Computed values

the reaction CHNH* → HCN* + H* on Ru(10-11) / non-spin-polarized r2SCAN+rVV10//rev-vdW-DF2 in VASP (remark: the same calculation in rev-vdW-DF2 missed its lab check; these minima needn't be the lowest) / E_TS − E_min, with min the local minimum just before the transition state: 1.171 eV / transition-state energy relative to the local minimum just after it on the reaction path: 1.091 eV